* Sb2Ga2O4SeS [I4mm]: HSE06 (remark: doubtful: the cell and its end members may not have kept one structure) mixing enthalpy with respect to P4mm SbGaO2S and P4mm SbGaO2Se 4.907 meV per atom